alpha-Al2O3, F-Zr pair (F_O–Zr_Al), charge +1, spin 1/2, about C1 symmetry, nucleus: Al with 6 O at 1.84 to 2.00 Å, 3.56 Å from the atom with the most spin by HSE (remark: the isotropic part lacks core polarization) -> ²⁷Al isotropic hyperfine coupling constant 18.9 MHz, ²⁷Al dipolar hyperfine coupling b (A∥ = a_iso + 2b) 1.18 MHz